DFT results

F₂ on clean monoclinic ZrO₂(1̄11), coverage 0.75 per nm², reacted: split into 2 × F (on Zr), 1 F-F bond opened
functional: r²SCAN+rVV10
QTAIM net charge on the adsorbate's original atoms: -1.58 e
vacuum-level change caused by the adsorbate: 0.02 eV

RuO₄ on clean Si(100)-p(2×2) with buckled dimers, coverage 0.85 per nm², reacted: 4 of its O on 1 Si, inserted into a surface bond, and in the surface 1 Si-Si bond opened
functional: r²SCAN+rVV10
remark: some Bader basins are ill defined
QTAIM net charge on the adsorbate's original atoms: -4.24 e

SiH₃Cl adsorption complex on clean Ir(111), coverage 0.98 per nm², reacted: split into SiCl (on Ir) and 3 × H (on Ir), 3 Si-H bonds opened
functional: r²SCAN+rVV10
QTAIM net charge on the adsorbate's original atoms: 1.22 e
ΔΦ_ads: -0.45 eV

AlMe3 adsorbed on fluorinated rutile GeO2(110), with 5.6 terminal F and 5.6 bridging F per nm², coverage 0.93 per nm², reacted: split into AlCH3 (on F and O) and C2H6 (unbound), 2 Al-C bonds opened and 1 C-C bond formed
functional: r²SCAN+rVV10
remark: electrons probably enter the slab's conduction band, so it's sensitive to the cell and method
QTAIM net charge on the adsorbate's original atoms: 1.82 e
vacuum-level change caused by the adsorbate: -2.01 eV

B₂H₆ adsorption complex on clean Pt(111), coverage 0.94 per nm², reacted: split into B2H3 (on Pt) and 3 × H (on Pt), 4 B-H bonds opened
functional: r²SCAN+rVV10
QTAIM net charge on the adsorbate's original atoms: 0.61 e
ΔΦ_ads: -0.36 eV

XeF₂ on unpassivated C54-TiSi₂(001), coverage 0.64 per nm², reacted: split into Xe (on Ti) and 2 × F (on Ti), 2 Xe-F bonds opened
functional: r²SCAN+rVV10
remark: the thin slab distorts; the surface is metastable, as it has a lower form
QTAIM net charge on the adsorbate's original atoms: -1.33 e
ΔΦ_ads: 0.55 eV

WCl₆ on Ru(0001) with one hcp-hollow O per four surface Ru atoms in a (2×2) arrangement, coverage 0.99 per nm², reacted: split into WCl4 (on O and Ru) and 2 × Cl (on Ru), 2 W-Cl bonds opened
functional: r²SCAN+rVV10
QTAIM net charge on the adsorbate's original atoms: -0.81 e
ΔΦ_ads: 0.32 eV

GaMe3 adsorbed on bare β-Si3N4(0001), coverage 0.67 per nm², reacted: split into Ga (on N) and 3 × CH3 (on Si), 3 Ga-C bonds opened
functional: r²SCAN+rVV10
remark: the surface is metastable, as it has a lower form
QTAIM net charge on the adsorbate's original atoms: -0.51 e
vacuum-level change caused by the adsorbate: -0.53 eV

Cl₂ adsorption complex on clean Ta(110), coverage 0.81 per nm², reacted: split into 2 × Cl (on Ta), 1 Cl-Cl bond opened
functional: r²SCAN+rVV10
QTAIM net charge on the adsorbate's original atoms: -1.45 e
ΔΦ_ads: -0.25 eV

AlMe2Cl adsorbed on fluorinated rutile SnO2(110), with 4.7 terminal F and 4.7 bridging F per nm², coverage 0.78 per nm², reacted: its Al on 2 F, rearranged, and in the adsorbate 1 Al-C bond opened and 1 C-C bond formed
functional: r²SCAN+rVV10
remark: electrons probably enter the slab's conduction band, so it's sensitive to the cell and method
QTAIM net charge on the adsorbate's original atoms: 1.81 e
vacuum-level change caused by the adsorbate: -2.78 eV

ClF₃ adsorption complex on clean Rh(111), coverage 1.01 per nm², reacted: split into Cl (on Rh) and 3 × F (on Rh), 3 Cl-F bonds opened
functional: r²SCAN+rVV10
QTAIM net charge on the adsorbate's original atoms: -2.28 e
ΔΦ_ads: 0.51 eV

adsorbed SOCl₂ on the distorted bare c-TaN(100) surface, coverage 0.65 per nm², reacted: split into SO (on Ta) and 2 × Cl (on Ta), 2 S-Cl bonds opened
functional: r²SCAN+rVV10
remark: distant slab atoms move, so it may depend on the cell's size; the thin slab distorts; the surface is metastable, as it has a lower form
QTAIM net charge on the adsorbate's original atoms: -2.32 e
ΔΦ_ads: 1.23 eV

XeF₂ adsorption complex on clean Cu(111), coverage 1.14 per nm², reacted: split into Xe (unbound) and 2 × F (on Cu), 2 Xe-F bonds opened
functional: r²SCAN+rVV10
QTAIM net charge on the adsorbate's original atoms: -1.40 e
ΔΦ_ads: -0.05 eV

SiH₄ on bare t-W₂N(001) (β-Mo₂N structure type), coverage 0.68 per nm², reacted: split into SiH (on W) and 3 × H (on W), 3 Si-H bonds opened
functional: r²SCAN+rVV10
remark: the surface is metastable, as it has a lower form
QTAIM net charge on the adsorbate's original atoms: -0.95 e
ΔΦ_ads: 0.25 eV

F2 adsorbed on amorphous InGaZnO4 with 6.9 OH per nm², coverage 0.86 per nm², reacted: split into F (on Ga and Zn) and F (on Ga), 1 F-F bond opened
functional: r²SCAN+rVV10
remark: one small patch, and a learned potential made the glass; the surface is metastable, as it has a lower form
QTAIM net charge on the adsorbate's original atoms: -1.52 e
vacuum-level change caused by the adsorbate: 0.44 eV

HF on the bare (110) surface of rutile TiO₂, coverage 0.87 per nm², reacted: split into F (on Ti) and H (on O), 1 F-H bond opened
functional: r²SCAN+rVV10
QTAIM net charge on the adsorbate's original atoms: -0.01 e
vacuum-level change caused by the adsorbate: -0.02 eV

Cl₂ adsorption complex on clean Ti(0001), coverage 0.84 per nm², reacted: split into 2 × Cl (on Ti), 1 Cl-Cl bond opened
functional: r²SCAN+rVV10
remark: the slab's magnetism is unchecked; the slab's magnetism is probably much exaggerated; some Bader basins are ill defined
QTAIM net charge on the adsorbate's original atoms: -1.56 e

adsorbed SF₆ on clean TiN(100), coverage 0.86 per nm², reacted: split into SF2 (unbound) and 4 × F (on Ti), 4 S-F bonds opened
functional: r²SCAN+rVV10
QTAIM net charge on the adsorbate's original atoms: -2.57 e
ΔΦ_ads: 2.34 eV

AlMeCl2 adsorbed on bare Co(0001), coverage 1.19 per nm², reacted: split into AlCH3 (on Co) and 2 × Cl (on Co), 2 Al-Cl bonds opened
functional: r²SCAN+rVV10
QTAIM net charge on the adsorbate's original atoms: -0.02 e
ΔΦ_ads: -0.46 eV
absolute net spin population of the adsorbate from Hirshfeld analysis: 0.03 Bohr magnetons

HF on clean monoclinic HfO₂(1̄11), coverage 0.76 per nm², reacted: split into F (on Hf) and H (on O), 1 F-H bond opened
functional: r²SCAN+rVV10
QTAIM net charge on the adsorbate's original atoms: -0.14 e
vacuum-level change caused by the adsorbate: 0.13 eV

F₂ on clean Ge(100)-p(2×2) with buckled dimers, coverage 0.78 per nm², reacted: split into 2 × F (on Ge), 1 F-F bond opened
functional: r²SCAN+rVV10
QTAIM net charge on the adsorbate's original atoms: -1.43 e
vacuum-level change caused by the adsorbate: 0.57 eV

XeF₂ on clean NiSi(010) (Pnma setting, b the shortest axis), coverage 0.89 per nm², reacted: split into Xe (on Ni) and 2 × F (on Si), 2 Xe-F bonds opened
functional: r²SCAN+rVV10
remark: the thin slab distorts; the surface is metastable, as it has a lower form
QTAIM net charge on the adsorbate's original atoms: -1.72 e
ΔΦ_ads: -0.06 eV

adsorbed HF on a bare β-Ga₂O₃ (010) surface, coverage 0.73 per nm², reacted: split into F (on Ga) and H (on O), 1 F-H bond opened
functional: r²SCAN+rVV10
remark: the surface is metastable, as it has a lower form
QTAIM net charge on the adsorbate's original atoms: -0.15 e
vacuum-level change caused by the adsorbate: -0.27 eV

HF adsorbed on bare tetragonal SrTiO3(001), SrO-ended, coverage 0.83 per nm², reacted: split into F (on Sr) and H (on O), 1 F-H bond opened
functional: r²SCAN+rVV10
remark: the real surface's reconstruction is left out
QTAIM net charge on the adsorbate's original atoms: -0.24 e
vacuum-level change caused by the adsorbate: 0.56 eV